Computed values

Formula, Space group, Case, Functional, Remark, Result
Sc2Ni6Si, -, "(0001) film, about 11 Å thick (on the ordered crystal's own axes), with Pt for the outermost Ni", rev-vdW-DF2, -, density of states within about 0.2 eV of the Fermi energy 0.460 states/eV per atom
ZrTa2, P63/mmc, "(10-10) surface, 9.6 Å film", DFT-LDA, -, density of states within about 0.2 eV of the Fermi energy 1.312 states/eV per atom
In3Pd2, P-3m1, "Nb_Pd, on 1 of 12 sublattice sites", r²SCAN+rVV10, doubtful, substitution energy 2.52 eV
Au3Ge2(010), P-1, 21.0 Å slab, DFT (PBEsol), -, computed energy gap 0.00 eV